{"formula": "NiAlP", "sg": "F-43m", "xc": "LDA", "elastic constant C44 [GPa]": 79.14, "Poisson's ratio (Hill average)": 0.348, "longitudinal speed of sound in a polycrystal [km/s]": 6.781, "transverse speed of sound in a polycrystal [km/s]": 3.277, "elastic Debye temperature [K]": 465.9}
{"formula": "cubic Ta₃Rh", "sg": "Pm3̄n, no. 223", "xc": "r2SCAN", "density of states within about 0.2 eV of the Fermi level [states/eV per atom]": 0.436, "shear modulus (Hill average) [GPa]": 116.6, "Young's modulus (Hill average) [GPa]": 300.6, "elastic constant C11 [GPa]": 474.3, "elastic constant C12 [GPa]": 120.1, "elastic constant C44 [GPa]": 87.56}
{"formula": "RbYS2", "sg": "R-3m", "case": "on the lattice of CsYS2", "xc": "PBEsol", "lowest optical phonon at the zone centre (negative if imaginary) [cm⁻¹]": 62.05, "mean electronic relative permittivity": 4.875, "long-wavelength refractive index (mean over directions)": 2.208, "birefringence (extraordinary less ordinary index)": -0.225}
{"formula": "trigonal ordered Hf₀.₅Zr₀.₅Se₁.₅Te₀.₅", "sg": "P3m1, no. 156", "case": "under biaxial strain of +2% in the (0001) plane", "xc": "optPBE-vdW", "density of states within about 0.2 eV of the Fermi level [states/eV per atom]": 0.148, "energy relative to the unstrained cell [meV/atom]": 6.970, "mean in-plane stress, positive in tension [GPa]": 2.030}